Simulation summary

Calculations on Cu (fcc) sigma-9 (114)[1-10] symmetric tilt boundary containing Al (1 solute atom per 1.08 nm²) with r²SCAN (remark: this method missed its lab check) yield a segregation energy from a substitutional site in bulk Cu (negative if bound) (most stable site) of -0.09 eV.